First-principles data

Crystal, Space group, Method, "Band gap at 300 K, with r2SCAN's phonons [eV]"
ZnO, "F-43m, No. 216", "HSE06's gap, shifted by Allen-Heine-Cardona theory (r2SCAN) and a learned potential's expansion (of a structure that only it relaxed)", 2.15